Computed values

r²SCAN on r²SCAN+rVV10 geometries predicts that a surface N atom (bonded to 2 H, and to O of the adsorbate; accepting an H bond from N, donating an H bond to N; 0.4 Å above the adsorbate-free surface's top heavy atom) beside reacted atomic O (turned into H2NO (with NH2 from the slab, on Si)) on α-cristobalite SiO2(101) with 4.9 NH2 per nm² (coverage 0.61 per nm²) (remark: one of several forms of this termination; the surface is metastable, as it has a lower form; other products may be lower) has a net Bader charge of the nitrogen atom in the ground state of -0.65 e and a final-state Bader charge of N, including the core-hole charge of -0.76 e. RPBE + harmonic transition-state theory on rescaled rev-vdW-DF2 geometries and vibrations gives O in-diffusion at the Mo/Si-terminated tetragonal MoSi2(110) surface (1.9 O/nm², most stable surface site → most stable subsurface site within the top 2.15 Å) (remark: not checked against measurements) a rate constant at 200 °C expressed as log₁₀(k/s⁻¹) of -13.1, a rate constant at 300 °C expressed as log₁₀(k/s⁻¹) of -8.4 and a rate constant at 400 °C expressed as log₁₀(k/s⁻¹) of -5.2. RPBE//rev-vdW-DF2 gives the reaction Hf(NH2)(Cp)* → Hf(NH2)* + (Cp)* on Hf/N-terminated HfN(100) (remark: this method puts whole depositions too far uphill) a reaction energy with each species adsorbed separately of 1.51 eV. HSE06 gives interstitial H near the interface of HfO2/SiO2 on Si0.75Ge0.25(001) strained to Si (0.6 Å into the Si0.75Ge0.25 from interface 1, the upper (001) face of Si0.75Ge0.25 against SiO2, bonded to 2 Si at charge +1, bonded to 1 Si at charge -1) (remark: one site in one model; a metastable level; this method missed its lab check; includes rebonding) an E_T,vert(0→+1) − E_V(Si0.75Ge0.25) of 0.24 eV, a reorganization energy in the final charge state, q = 0 → +1 of 0.49 eV and a mass-weighted displacement ΔQ between charge states +1 and 0 of 3.1 amu^½ Å. r2SCAN gives the nitrogen vacancy with an added sulfur atom near the interface of SiO2 deposited on the polar faces of GaN (1.3 Å deep in GaN, interface 1, Ga-face (0001) GaN/SiO2) (remark: one site in one model; one charge is only metastable; the same calculation in HSE06 missed its lab check) an E(0/-1) − E_V, with E_V of GaN of 2.61 eV. HSE06 predicts that the Fe_Ga–Li_i complex in wurtzite gallium(III) nitride (charge +1, spin 5/2, about Cs symmetry, nucleus: Fe with 4 N at 1.96 to 1.99 Å, part of the defect and with the most spin) (remark: transition-metal guests' couplings missed their lab check; the orbital term is left out, and may be large) has a ⁵⁷Fe hyperfine principal value of smallest magnitude of -15.5 MHz, a principal component of the ⁵⁷Fe hyperfine tensor (second largest in magnitude) of -15.6 MHz, a largest-magnitude principal component of A(⁵⁷Fe) of -15.7 MHz and a core polarisation contribution to the ⁵⁷Fe Fermi contact coupling of -27.4 MHz. r2SCAN gives zirconium dioxide (ZrO2) in #14 (baddeleyite form, lattice parameters a < b < c, monoclinic angle β = 99°, under (110)[00-1] shear stress only) a frequency of the softest zone-centre optical mode under 10.5% shear strain (negative values denote imaginary modes) of 2.78 THz. transition-state theory on r²SCAN+rVV10 predicts that the reaction Se-Se + H2S → Se-SH + H-Se of one molecule with one Se-Se bond in GeSe2 with an amorphous structure (at one 2.36 Å bond picked as typical, with the attacked Se bonded to 1 Se and 1 Ge, and the leaving Se to 1 Ge and 1 Se at an angle of 98° to the bond) (remark: not checked against measurements; a learned potential made the glass; other bonds change too; the highest of 2 saddles; no tunnelling or back reaction) has a decadic logarithm of the kinetic prefactor in s⁻¹ with the zero-point vibrational term at 900 °C of 12.0. rev-vdW-DF2 predicts that Ru(acac)2(CO)2 adsorbed on Ru(10-15) precovered with 1.2 acac per nm² (1.69 nm² cell, acac: acetylacetonate) has a shortest adsorbate-surface Ru-Ru bond length of 3.10 Å, a shortest C–Ru bond length between adsorbate and surface of 2.02 Å, a shortest O–Ru bond length between adsorbate and surface of 2.09 Å, a maximum C-C bond length within the adsorbate of 1.52 Å, a max. Ru-O bond length (adsorbate) of 2.36 Å and a max. C-O bond length (adsorbate) of 1.37 Å. RPBE + dilute-defect thermodynamics gives Al6Re in #63 (Re-rich by 0.2 at.%) (remark: the same calculation in r2SCAN missed its lab check on diffusion in compounds; a lower path may exist) an effective activation energy of Re interstitial diffusion along the c axis at 300 °C (formation + migration) of 2.81 eV. ωB97M-V/SMD//B3LYP-D4 predicts that the first transition structure for solution-phase (water) oxidation of the Al–Sb linkage of AlCl2(H2O)–SbH2, a cluster model of AlSb, by H2O2 (3 further explicit waters, etchant at 1 mol/L, multistep oxidation; at this point: Al-O forms) has a WBI of the Al–Sb bond to the leaving group of 0.91, a q_IAO(central Al) of 0.87 e, an intrinsic atomic orbital (IAO) charge of the departing antimony of -0.02 e and an Al-O Wiberg bond order (forming bond) of 0.15. HSE06 ΔSCF predicts that a Zr atom (bonded to 6 O at 2.08 to 2.23 Å and 1 Cl at 2.52 Å; bonded to the added Cl; 1.5 Å into the orthorhombic Hf0.5Zr0.5O2 from the interface) at an O vacancy with added Cl (charge -1; 0.1 Å into the amorphous SiO2 from the interface) in a stack of o-Hf0.5Zr0.5O2(100)/a-SiO2 heterostructure (remark: atoms' shifts narrowly missed their lab check; one small model of the interface; the alloy is an ordered stand-in; includes a wider rearrangement of the stack; atoms move off their sites) has a Zr 3d CLS vs. the same atom with the defect absent of -0.33 eV. rev-vdW-DF2 gives Mo(PhMe)2 adsorbed on Mo(110) precovered with 9.1 H per nm² (surface cell area 1.75 nm²) a sum of net atomic Bader charges over the adsorbate of -0.52 e, an adsorption-induced work function shift Δφ of -1.02 eV and a highest harmonic vibrational frequency of the adsorbate of 3093 1/cm. rev-vdW-DF2//r²SCAN+rVV10 predicts that the reaction O-H* + Ga(tBu)3 → O-Ga(tBu)2* + isobutane (first ligand exchange) on hydroxylated β-Ga2O3 substrate, (010) face, OH site density 5.8 nm^-2 (terminal) and 5.8 nm^-2 (bridging) (1.37 nm² surface cell) (remark: not checked against measurements) has an adsorption energy prior to reaction, negative for binding of -0.91 eV, an energy of the separated products relative to the separated reactants of -1.96 eV, a reaction energy ΔE, separated reactants → separated products, at the most favorable site found of -2.16 eV, a pre-desorption reaction energy, from separated reactants to adsorbed products of -2.24 eV and an energy required to desorb the gaseous product of 0.29 eV. r2SCAN predicts that a Zn atom (with a share of the trapped electrons; neighbours O at 1.91, 2.16 and 2.23 Å; nearest metal Ga at 2.35 Å; 2.37 Å from the defect) at interstitial H (charge -1; as a hydroxyl; nearest metals Ga at 2.2 Å, Zn at 2.4 Å, Zn at 2.5 Å, Ga at 2.5 Å and Zn at 2.6 Å) in amorphous InGaZnO_x (In/Ga/Zn molar ratio 1/2/1) (remark: a learned potential made the glass; metals trap two of the electrons, and in HSE06 such forms are almost never as stable as charge +1; includes a lasting rearrangement of the glass) has a n_s(defect) − n_s(no defect) within the same atom's sphere of 0.10. rev-vdW-DF2 predicts that an ordered monolayer of the carboxylic acid C19H38O2 (R-COOH → RCOO* + H*, R = octadecyl, H* on a surface anion) on pristine RuO2(110) (Γ = 2.55 molecules nm⁻², 1/cell) (remark: this kind of calculation missed its lab check; r2SCAN+rVV10's magnetism here may be an artefact; such tilts were far too large; without spin, though the layer may be magnetic) has a tail-group tilt (from surface normal) of 64 °.